DFT results

AlB7N6P2 (Cm, #8), at p = 3 GPa by PBE+D3(BJ) -> largest Al–ligand distance in the first coordination shell 1.744 Å, volume strain ε_V -7.553 %
wurtzite AlN (P6_3mc, #186), biaxial ε_∥ = -1.6%, (10-10) plane by PBEsol -> min. optical phonon freq. at Γ (imag. as negative) 234.6 1/cm, relative permittivity ε_r (electronic contribution, averaged over directions) 4.527; vs experiment: unstrained AlN (P63mc): electronic permittivity = 4.6
Cd4Se4TeZn (R3m, #160), +2% uniaxial strain parallel to [0001] by PBE -> unit cell dimension c 54.95 Å, crystal density 5.304 g/cm3, average nearest-neighbor distance 2.654 Å, shortest Cd nearest-neighbour distance 2.686 Å, largest Cd–ligand distance in the first coordination shell 2.877 Å, strain averaged over the two transverse directions -0.585 %
Hg4S5Zn (I-4m2, #119) by PBE+D3 (remark: doubtful: so small a gap may close between the k-points) -> theoretical bandgap energy 0.07 eV
AlBi2O6Ti (Fm-3m, #225) by revTPSS (remark: doubtful) -> density of electronic states g(E) within roughly 0.2 eV on either side of the Fermi level 0.323 states/eV per atom
HfTiGe2O8 (Immm) by PET-OMAD-S (machine-learned potential) (remark: without LO-TO splitting) -> highest-frequency Γ mode without LO–TO splitting 808 1/cm
CdHgTe2 (Ima2, #46) by PBEsol0 (remark: doubtful: it includes the strain energy of another functional's geometry) -> energy relative to the P-4m2 ordering -0.356 meV per atom
Al4GaN6Sc (Cm, #8) by PBE -> effective mass of electrons 0.32 mₑ